| crystal | symmetry | functional | result |
|---|---|---|---|
| Lu5Sn3O | P63/mcm | r2SCAN meta-GGA | mean imaginary part of the interband dielectric function from 800 to 2500 nm 23 |
| RuIrZnGe | F-43m | r2SCAN meta-GGA | stiffness coefficient c11 392 GPa; stiffness coefficient c12 164 GPa; stiffness coefficient c44 88.3 GPa |